| Formula | Symmetry | Method | Density of states within about 0.2 eV of the Fermi level [states/eV per atom] | Mean Fermi velocity [10⁵ m/s] |
|---|---|---|---|---|
| tetragonal VMnGa | #107 | LDA | 1.032 | 2.115 |